First-principles data

r²SCAN+U run on SrNiCr₂O₈ (space group No. 148) finished: Ni 3d electron count per atom (filled states) = 8.1, occupied Ni 3d band centre relative to the VBM = -2.35 eV, Cr 3d electron count per atom (filled states) = 3.9, occupied Cr 3d band centre relative to the VBM = -4.00 eV, O 2p electron count per atom (filled states) = 4.8, occupied O 2p band centre relative to the VBM = -2.55 eV
DFT-r2SCAN run on RuAsSe (space group No. 14) finished: Ru 4d electron count per atom (filled states) = 7.3, occupied Ru 4d band centre relative to the VBM = -2.42 eV, As 4s electron count per atom (filled states) = 1.7, occupied As 4s band centre relative to the VBM = -10.80 eV, As 4p electron count per atom (filled states) = 3.3, occupied As 4p band centre relative to the VBM = -3.29 eV
DFT-r2SCAN run on CaLaSi₄ (space group No. 119) finished: La 5d electron count per atom (filled states) = 2.4, centre of gravity of the occupied La 5d states with respect to the Fermi energy = -2.84 eV, La 4f electron count per atom (filled states) = 0.2, centre of gravity of the occupied La 4f states with respect to the Fermi energy = -1.65 eV, Si 3p electron count per atom (filled states) = 3.0, centre of gravity of the occupied Si 3p states with respect to the Fermi energy = -3.80 eV
DFT-r2SCAN run on Sr8Pd3In4N5 (space group Immm) finished: N 2p electron count per atom (filled states) = 4.6, centre of gravity of the occupied N 2p states with respect to the Fermi energy = -2.12 eV
DFT-r2SCAN run on Ti4CrCo3 (space group P4/mmm) finished: Ti 3d electron count per atom (filled states) = 2.9, centre of gravity of the occupied Ti 3d states with respect to the Fermi energy = -2.12 eV, Cr 3d electron count per atom (filled states) = 5.2, centre of gravity of the occupied Cr 3d states with respect to the Fermi energy = -1.74 eV, Co 3d electron count per atom (filled states) = 7.8, centre of gravity of the occupied Co 3d states with respect to the Fermi energy = -2.55 eV
DFT-r2SCAN run on Pd7InP2 (space group I4/mmm) finished: Pd 4d electron count per atom (filled states) = 9.2, centre of gravity of the occupied Pd 4d states with respect to the Fermi energy = -3.43 eV, In 5s electron count per atom (filled states) = 1.2, centre of gravity of the occupied In 5s states with respect to the Fermi energy = -6.19 eV, In 5p electron count per atom (filled states) = 2.0, centre of gravity of the occupied In 5p states with respect to the Fermi energy = -3.77 eV
DFT-r2SCAN run on UNiZn (space group No. 189) finished: U 6d electron count per atom (filled states) = 3.3, centre of gravity of the occupied U 6d states with respect to the Fermi energy = -2.55 eV, U 5f electron count per atom (filled states) = 2.9, centre of gravity of the occupied U 5f states with respect to the Fermi energy = -0.78 eV, Ni 3d electron count per atom (filled states) = 8.8, centre of gravity of the occupied Ni 3d states with respect to the Fermi energy = -2.34 eV
DFT-r2SCAN run on CsCmMo₂O₈ (space group No. 49) finished: Cs 5p electron count per atom (filled states) = 6.0, occupied Cs 5p band centre relative to the VBM = -6.45 eV, occupation number n_6d per Cm atom = 1.1, centre of the filled Cm 6d band with respect to the valence band maximum = -3.45 eV, occupation number n_5f per Cm atom = 7.1, centre of the filled Cm 5f band with respect to the valence band maximum = -0.50 eV
r²SCAN+rVV10 run on CsCmPo₂ (space group No. 166) finished: Cs 5p electron count per atom (filled states) = 6.0, occupied Cs 5p band centre relative to the VBM = -8.95 eV, occupation number n_6d per Cm atom = 1.8, centre of the filled Cm 6d band with respect to the valence band maximum = -2.39 eV, occupation number n_5f per Cm atom = 7.1, centre of the filled Cm 5f band with respect to the valence band maximum = -3.42 eV
DFT-r2SCAN run on La₃Co₂Ga₃ (space group No. 12) finished: La 5d electron count per atom (filled states) = 2.2, centre of gravity of the occupied La 5d states with respect to the Fermi energy = -2.27 eV, La 4f electron count per atom (filled states) = 0.2, centre of gravity of the occupied La 4f states with respect to the Fermi energy = -1.36 eV, Co 3d electron count per atom (filled states) = 7.9, centre of gravity of the occupied Co 3d states with respect to the Fermi energy = -1.68 eV
DFT-r2SCAN run on CaYPd₅Si₂ (space group No. 123) finished: Y 4d electron count per atom (filled states) = 1.9, centre of gravity of the occupied Y 4d states with respect to the Fermi energy = -2.96 eV, Pd 4d electron count per atom (filled states) = 9.4, centre of gravity of the occupied Pd 4d states with respect to the Fermi energy = -3.20 eV, Si 3p electron count per atom (filled states) = 3.0, centre of gravity of the occupied Si 3p states with respect to the Fermi energy = -3.71 eV
DFT-r2SCAN run on Cs3ScF6 (space group P21/c) finished: Cs 5p electron count per atom (filled states) = 5.9, occupied Cs 5p band centre relative to the VBM = -4.63 eV, Sc 3d electron count per atom (filled states) = 1.0, occupied Sc 3d band centre relative to the VBM = -1.38 eV, F 2p electron count per atom (filled states) = 5.7, occupied F 2p band centre relative to the VBM = -0.77 eV